1. Na9PdO5 (R3m): DFT-r2SCAN (remark: the magnetic order is undecided) magnetization M 0.07 μ_B/atom